Computed values

compound	method	result
Mo(NH3)Cp adsorbed on Mo/N-terminated β-Mo2N(001)	rev-vdW-DF2	d<sub>min</sub>(Mo_ads-Mo_surf) 2.66 Å; minimum adsorbate–surface C–Mo distance 2.39 Å; minimum adsorbate–surface H–Mo distance 2.10 Å; length of the longest Mo-C bond within the adsorbed species 2.38 Å; longest C-C bond length in the adsorbate 1.45 Å; Mo–N bond length in the adsorbate 2.29 Å
MoO2(CH3)F adsorbed on Mo(110)	rev-vdW-DF2	d<sub>min</sub>(Mo_ads-Mo_surf) 2.50 Å; minimum adsorbate–surface C–Mo distance 2.29 Å; minimum adsorbate–surface H–Mo distance 2.12 Å; minimum adsorbate–surface O–Mo distance 2.10 Å; Mo–C bond length in the adsorbate 2.48 Å; length of the longest C-H bond within the adsorbed species 1.15 Å